Computed values

one H₂ molecule on freestanding 1H-MoS₂ monolayer with a one-ring vacancy cluster of three Mo and three S atomic columns, chemisorbed / RPBE-D3(0) on r2SCAN+rVV10 geometries (remark: one such state, which may not be the lowest) / maximum magnitude of an atomic moment opposed to the main moment, PAW-sphere integrated: 0.23 μ_B / largest site-projected magnetic moment, absolute value within its PAW sphere: 0.23 μ_B
single N atom on suspended graphene containing a hexavacancy (one C6 ring removed), position: landing site / rev-vdW-DF2 on r2SCAN+rVV10 geometries / maximum magnitude of an atomic moment opposed to the main moment, PAW-sphere integrated: 0.52 μ_B / largest site-projected magnetic moment, absolute value within its PAW sphere: 0.52 μ_B